1. C$_{18}$H$_{24}$N$_{2}$O$_{4}$ (P$\bar{1}$), at a pressure of 2 GPa: PBEsol+D3(BJ) hole mass (harmonic mean over directions) 1.468 m_e